Computed values

compound & case & theory & remark & preferred charge state with E_F at the top of the valence band of orthorhombic Hf0.5Zr0.5O2 [e] & lowest-energy charge state with the Fermi level at the conduction-band minimum of orthorhombic Hf0.5Zr0.5O2 [e] \\
\hline
missing oxygen atom near the interface of o-Hf0.5Zr0.5O2(100) on a-SiO2 & 3.0 Å from interface 1 in a-SiO2, coordinated by 2 Si & TASK & one site in one model; shallow levels aren't counted & 2 & 0.00 \\